1. Na₂SnBrI₃ in I4mm: evGW0@PBEsol calculated Eg (direct) 1.816 eV
2. Ca₂Ag in I4/mcm: r2SCAN-L density of electronic states g(E) within roughly 0.2 eV on either side of the Fermi level 0.765 states/eV per atom